Calculated properties

Calculations on Ba3InO9Sn2 in No. 164 with HSE yield a calculated band gap E_g of 0.00 eV.